PBEsol gives MgZn2S2Se (P3m1, no. 156) (remark: without LO-TO splitting) a top zone-centre optical mode of 356 cm-1.

LDA gives Ga2TeS (R-3m, no. 166) a Debye temperature from elastic constants of 247.3 K.

revPBE+D3(BJ) gives BaSbBr (Fmmm, no. 69) a near-Fermi-level density of states (DOS, window half-width ≈ 0.2 eV) of 0.602 states/eV per atom.

PBE gives La2ZnSiO6 (P4/mmm, no. 123) a hole effective mass mh* harmonically averaged over directions of 0.689 m_e.

RPBE predicts that Mg2STe (R3m, no. 160) (remark: without LO-TO splitting) has a top zone-centre optical mode of 325 cm-1.

PET-OMat-S (machine-learned potential) gives LiCs3BrICl2 (P4/mmm, no. 123) a lowest optical phonon frequency at Γ (imaginary shown as negative) of -176.7 cm-1.

MACE-MPA-0 (machine-learned potential) predicts that Pb2TiZrO6 (P4/mmm) (remark: without LO-TO splitting) has a top zone-centre optical mode of 716 cm-1.

PBE predicts that LiPbGe (P6_3/mmc, no. 194) (remark: doubtful) has a near-Fermi-level density of states (DOS, window half-width ≈ 0.2 eV) of 0.407 states/eV per atom.